* Na3Ni2SbO6 in C2/m: r²SCAN+U mass density 5.17 g/cc, decomposition energy ΔE_d (compound minus competing phases) -49 meV per atom
* Ba2SrTi2O7 in I4/mmm: r²SCAN+rVV10 mass density 5.75 g/cc, decomposition energy ΔE_d (compound minus competing phases) 7 meV per atom, cohesive energy 6.44 eV per atom
* NH4(HF)3F in R3c, rhombohedral: r²SCAN+rVV10 mass density 1.66 g/cc, decomposition energy ΔE_d (compound minus competing phases) -8 meV per atom, cohesive energy 3.41 eV per atom
* Al2Ge2O7 in C2/c, monoclinic: DFT-PBEsol mass density 4.07 g/cc, decomposition energy ΔE_d (compound minus competing phases) 48 meV per atom
* HfTi5N5 in Cm, monoclinic: DFT-r2SCAN mass density 6.85 g/cc, decomposition energy ΔE_d (compound minus competing phases) 20 meV per atom, cohesive energy 6.71 eV per atom, electronic density of states at the Fermi level N(E_F) 0.44 per eV per atom
* PdAl31Bi16P16 in C2: r²SCAN+rVV10 mass density 4.91 g/cc, decomposition energy ΔE_d (compound minus competing phases) 120 meV per atom, cohesive energy 3.68 eV per atom
* Tl2MnGeTe4 in I-42m, tetragonal: DFT-r2SCAN mass density 6.75 g/cc, cohesive energy 2.90 eV per atom
* Mg5Rh6Sb in Immm, orthorhombic: r²SCAN+rVV10 mass density 8.04 g/cc, decomposition energy ΔE_d (compound minus competing phases) -14 meV per atom, cohesive energy 4.48 eV per atom, electronic density of states at the Fermi level N(E_F) 0.30 per eV per atom
* Na3SmBr6 in R3, rhombohedral: DFT-r2SCAN mass density 3.69 g/cc, decomposition energy ΔE_d (compound minus competing phases) 7 meV per atom
* CdPdTeO6 in P-31c: r²SCAN+rVV10 mass density 6.66 g/cc, decomposition energy ΔE_d (compound minus competing phases) -47 meV per atom, cohesive energy 3.87 eV per atom
* TmBiPo3 in R3m: r²SCAN+rVV10 mass density 9.26 g/cc, decomposition energy ΔE_d (compound minus competing phases) 20 meV per atom
* Hf8SnTe7Se32 in C2/m: vdW-DF-cx mass density 6.63 g/cc, decomposition energy ΔE_d (compound minus competing phases) 49 meV per atom
* usovite (Ba2CaMgAl2F14): DFT-r2SCAN mass density 4.26 g/cc, decomposition energy ΔE_d (compound minus competing phases) -9 meV per atom, cohesive energy 5.44 eV per atom; vs observed: density 4.18 g/cm³ (usovite, measured specific gravity)
* YAu2Si2 in I4/mmm: DFT-r2SCAN mass density 9.75 g/cc, decomposition energy ΔE_d (compound minus competing phases) 7 meV per atom, cohesive energy 4.64 eV per atom, electronic density of states at the Fermi level N(E_F) 0.23 per eV per atom
* RePt8 in I4/mmm, tetragonal: DFT-r2SCAN mass density 21.21 g/cc, decomposition energy ΔE_d (compound minus competing phases) 12 meV per atom, cohesive energy 5.94 eV per atom, electronic density of states at the Fermi level N(E_F) 1.13 per eV per atom
* FeIn(BO3)2 in R-3, rhombohedral: r²SCAN+U mass density 4.91 g/cc, decomposition energy ΔE_d (compound minus competing phases) 3 meV per atom
* MgPt6Cu in Fm-3m, cubic: DFT-r2SCAN mass density 17.63 g/cc, decomposition energy ΔE_d (compound minus competing phases) 11 meV per atom, cohesive energy 5.33 eV per atom, electronic density of states at the Fermi level N(E_F) 0.78 per eV per atom
* Sr2Cd6Sn3 in P-62m: r²SCAN+rVV10 mass density 6.78 g/cc, decomposition energy ΔE_d (compound minus competing phases) 8 meV per atom, cohesive energy 2.38 eV per atom, electronic density of states at the Fermi level N(E_F) 0.23 per eV per atom
* HfTi3C4 in Pm-3m: DFT-PBEsol mass density 7.29 g/cc, decomposition energy ΔE_d (compound minus competing phases) 54 meV per atom, electronic density of states at the Fermi level N(E_F) 0.13 per eV per atom
* Ti6CO2 in P-31m, trigonal: DFT-r2SCAN mass density 4.94 g/cc, decomposition energy ΔE_d (compound minus competing phases) 53 meV per atom, cohesive energy 6.14 eV per atom, electronic density of states at the Fermi level N(E_F) 0.78 per eV per atom
* Cs2CaBr4 in I4/mmm: r²SCAN+rVV10 mass density 3.68 g/cc, decomposition energy ΔE_d (compound minus competing phases) 8 meV per atom, cohesive energy 3.58 eV per atom
* half-Heusler YNiBi: r²SCAN+rVV10 mass density 8.94 g/cc, decomposition energy ΔE_d (compound minus competing phases) 4 meV per atom, cohesive energy 4.68 eV per atom
* Li2Sr3Sn5 in Cmcm: DFT-r2SCAN mass density 5.02 g/cc, decomposition energy ΔE_d (compound minus competing phases) 19 meV per atom, cohesive energy 3.11 eV per atom, electronic density of states at the Fermi level N(E_F) 0.30 per eV per atom
* NiSbS3 in C2/m, monoclinic: DFT-r2SCAN mass density 4.46 g/cc, decomposition energy ΔE_d (compound minus competing phases) 236 meV per atom, cohesive energy 3.36 eV per atom
* CaGe4O9 in P321, trigonal: DFT-r2SCAN mass density 4.60 g/cc, decomposition energy ΔE_d (compound minus competing phases) 54 meV per atom, cohesive energy 5.11 eV per atom; vs observed: CaGe4O9 (hexagonal): density 4.61 g/cm³
* NpPd8 in I4/mmm, tetragonal: DFT-r2SCAN mass density 12.52 g/cc, decomposition energy ΔE_d (compound minus competing phases) -24 meV per atom, cohesive energy 4.51 eV per atom, electronic density of states at the Fermi level N(E_F) 0.62 per eV per atom
* MnNi6As in P4/mmm, tetragonal: DFT-r2SCAN mass density 8.91 g/cc, decomposition energy ΔE_d (compound minus competing phases) 24 meV per atom, electronic density of states at the Fermi level N(E_F) 0.56 per eV per atom
* Y4RuIn in F-43m, cubic: DFT-r2SCAN mass density 5.97 g/cc, decomposition energy ΔE_d (compound minus competing phases) 5 meV per atom, cohesive energy 4.63 eV per atom, electronic density of states at the Fermi level N(E_F) 0.75 per eV per atom
* Cu2Mo3Se4 in P-1, triclinic: DFT-r2SCAN mass density 6.87 g/cc, decomposition energy ΔE_d (compound minus competing phases) 36 meV per atom, cohesive energy 4.33 eV per atom, electronic density of states at the Fermi level N(E_F) 0.41 per eV per atom
* Mg2Ag6Ga3 in P-1: DFT-r2SCAN mass density 7.75 g/cc, decomposition energy ΔE_d (compound minus competing phases) 32 meV per atom, cohesive energy 2.71 eV per atom, electronic density of states at the Fermi level N(E_F) 0.24 per eV per atom
* Ca2InPN4 in I-4, tetragonal: DFT-r2SCAN mass density 4.27 g/cc, decomposition energy ΔE_d (compound minus competing phases) 126 meV per atom, cohesive energy 4.53 eV per atom
* Ge2Te3 in P1, triclinic: DFT-r2SCAN mass density 4.61 g/cc, decomposition energy ΔE_d (compound minus competing phases) -13 meV per atom, cohesive energy 2.98 eV per atom